PET-OMAD-S (machine-learned potential) gives CsCl-type RhIn [Pm-3m, #221] (-1.5% biaxial strain in the (001) plane) an avg. in-plane stress (+ = tension) of 0.772 GPa.
DFT-PBEsol gives InGa3N3Sb [Cm] (+2.4% biaxial strain in the (001) plane, other dimensions held) an avg. in-plane stress (+ = tension) of 2.914 GPa.
DFT-PBEsol gives Ba3SrCu4O8 [Cm, #8] (+2% biaxial strain in the (010) plane) an avg. in-plane stress (+ = tension) of 3.338 GPa.
DFT-r2SCAN gives W3MoO12 [Pmmm, #47] (+1.6% biaxial strain in the (010) plane) an avg. in-plane stress (+ = tension) of 6.863 GPa.
DFT-PBEsol gives rutile tin dioxide [P4_2/mnm, #136] (+3% biaxial strain in the (100) plane, other dimensions held) an avg. in-plane stress (+ = tension) of 11.96 GPa.
DFT-PBEsol gives fct CoPt (+4.5% biaxial strain in the (001) plane, other dimensions held) an avg. in-plane stress (+ = tension) of 19.94 GPa.
MS0 gives indium bismuthide [P4/nmm, #129] (-2.4% biaxial strain in the (100) plane) an avg. in-plane stress (+ = tension) of -1.182 GPa.
DFT-PBEsol predicts that Sc5GaN6 [C2/m, #12] (+3% biaxial strain in the (001) plane) has an avg. in-plane stress (+ = tension) of 13.07 GPa.
DFT-r2SCAN predicts that bismuth dioxide [C2/c, #15] (-3% biaxial strain in the (100) plane) has an avg. in-plane stress (+ = tension) of -6.016 GPa.
DFT (LDA) predicts that Sn2Sb2Te3S2 [Cm, #8] (-3% biaxial strain in the (100) plane) has an avg. in-plane stress (+ = tension) of -3.803 GPa.
DFT-r2SCAN gives TiRh7 [Fm-3m] (+2% biaxial strain in the (110) plane, other dimensions held) an avg. in-plane stress (+ = tension) of 11.59 GPa.
DFT-r2SCAN predicts that CoNiP [P4/nmm, #129] (+3% biaxial strain in the (100) plane) has an avg. in-plane stress (+ = tension) of 9.724 GPa.
DFT-PBEsol gives CrAl [Fd-3m, #227] (+3% biaxial strain in the (110) plane) an avg. in-plane stress (+ = tension) of 6.720 GPa.
DFT-PBEsol predicts that D019 Fe3Ge [P6_3/mmc, #194] (-3.6% biaxial strain in the (0001) plane, other dimensions held) has an avg. in-plane stress (+ = tension) of -17.14 GPa.
DFT-r2SCAN predicts that zeta′-Au5Sn (-1.5% biaxial strain in the (0001) plane) has an avg. in-plane stress (+ = tension) of -2.800 GPa.
DFT-r2SCAN gives In2Ti2O7 [C2/m, #12] (+2% biaxial strain in the (001) plane, other dimensions held) an avg. in-plane stress (+ = tension) of 6.193 GPa.